Calculated properties

## Pbcn Hf0.5Zr0.5O2 (100) slab in vacuum (6 cation layers), indexed on a 4.9 × 5.7 × 5.2 Å cell, Hf and Zr in alternate planes, at -3% biaxial strain, bare
HSE06 on r²SCAN+rVV10 geometries results
remark: not checked against measurements
excess energy of the equally strained parent bulk over the zero-strain bulk monoclinic polymorph (P21/c): 131.6 meV per cation

## a free-standing (011) film of 8 cation layers cut from polar orthorhombic (Pca21) ZrO2, polar axis c, at +3% biaxial strain, bare, faces named by its polarization as cut
r²SCAN+rVV10 results
remark: not checked against measurements
excess energy of the equally strained parent bulk over the zero-strain bulk monoclinic polymorph (P21/c): 96.5 meV per cation

## T-phase (P42/nmc) HfO2 (110) film with 6 layers of metal ions and vacuum on both sides, indexed on a 3.6 × 3.6 × 5.2 Å cell, at +3% biaxial strain, bare, held to its symmetry
one-shot HSE06 on r²SCAN+rVV10 orbitals and geometries results
remark: not checked against measurements
excess energy of the equally strained parent bulk over the zero-strain bulk monoclinic polymorph (P21/c): 224.0 meV per cation